Within r2SCAN+rVV10, RbZnI₃ in Cmc2₁, #36 is found to have a shear modulus of 6 GPa and an E of 14 GPa.